Calculated properties

Formula & Symmetry & Case & Functional & Cu site moment, m(Cu) [Bohr magnetons] \\
\hline
cobalt & Fm$\bar{3}$m & Cu solute atom at the (111) surface, unreconstructed stepped (332) surface, 11.3 Å wide terraces, close-packed B steps with triangular microfacets, one step-edge Co replaced by Cu every 7.3 Å along the edge & PBEsol & 0.1 \\